Computed values

Calculations on La2Ag4Al3Si in P-4m2 with PET-OMat-S (machine-learned potential) yield an energy of formation of -0.36 eV/atom.
With r²SCAN, we obtain for BaCuZn3 in Pm-3m a bulk modulus of 51 GPa.